Computed values

* RbLiPbBr₄ (P2₁/m): hybrid DFT (HSE06) theoretical energy gap 4.31 eV
* Sc₄W₂Al₃C₃ (C2/c): DFT (r2SCAN) Sc 3d projected DOS at the Fermi level (states/eV per Sc atom) 0.48, W 5d projected DOS at the Fermi level (states/eV per W atom) 0.64, Al 3p projected DOS at the Fermi level (states/eV per Al atom) 0.29, C 2p projected DOS at the Fermi level (states/eV per C atom) 0.12
* Mg₂PdAgAu₄ (P4/mmm): DFT (r2SCAN) reflectivity for light of wavelength 450 nm 60 %, reflectivity for light of wavelength 550 nm 60 %, reflectivity for light of wavelength 633 nm 71 %, reflectivity for light of wavelength 650 nm 74 %
* Ti₉Ta₄Al₁₁ (Cmmm): DFT (r2SCAN) average Ti Bader charge 0.80 e, average Ta Bader charge -0.51 e, average Al Bader charge -0.47 e
* Ba₃ZrNb₂O₉ (P-3m1): DFT (r2SCAN) net magnetic moment μ 0.03 μB per atom
* Na₂MgCuH₅ (Cmc2₁): r²SCAN + SOC energy separation of the spin-split valence bands 75 meV, conduction-band spin splitting 9 meV
* NaTl2PuF6 (C2/m): hybrid DFT (HSE06) theoretical energy gap 2.28 eV
* CaAgGa2 (Cmcm): DFT (r2SCAN) (remark: metallic, and in good metals electrons carry most of the heat) B/G 1.59, longitudinal speed of sound 4.45 km/s, shear sound velocity 2.61 km/s, mean acoustic wave velocity 2.89 km/s, θ_Debye 317 K, κ_min 0.73 W m-1 K-1
* AuInGa₃ (P2₁/m): DFT (r2SCAN) width of the energy range where the principal components of Re ε differ in sign 0.00 eV, average imaginary part of the interband relative permittivity (800–2500 nm) 85
* ordered Ba₀.₅Ca₀.₅ZnSi (P-3m1): DFT (r2SCAN) average Bader volume per Ba atom 28.2 Å³, average Bader volume per Ca atom 14.2 Å³, average Bader volume per Zn atom 20.3 Å³, average Bader volume per Si atom 29.8 Å³
* Eu₃Rh₄Al₁₂ (P6₃/mmc): DFT (r2SCAN) average Eu Bader charge 1.11 e, average Rh Bader charge -3.91 e, average Al Bader charge 1.03 e
* Sc₂Zr (C2/m): DFT (r2SCAN) K0 67 GPa
* Li₃TeS₃Br (R3m): DFT (r2SCAN) dNN(Te–S) 2.37 Å, dNN(Li–Br) 2.43 Å
* Y₃PdPtAgIn₃ (P-6): DFT (r2SCAN) average Y Bader charge 1.70 e, average Pd Bader charge -1.45 e, average Pt Bader charge -1.94 e, average Ag Bader charge -0.89 e, average In Bader charge -0.27 e
* HfMn6Ga2Sn4 (P6/mmm): DFT (r2SCAN) Drude plasma energy ħΩ_p 3.69 eV, Fermi velocity vF (rms) 4.44 ×10⁵ m/s, ρλ 18.8 ×10⁻¹⁶ Ω m², minimum plasma energy ħω_p 3.34 eV, maximum Drude plasma frequency 3.86 eV, resistivity × MFP along the best axis 16.5 ×10⁻¹⁶ Ω m²
* MnSnVF₆ (P-31c): r²SCAN+U opposite-spin valence band edge below the VBM 1.60 eV, energy of the other spin channel's band edge above the conduction band minimum 0.11 eV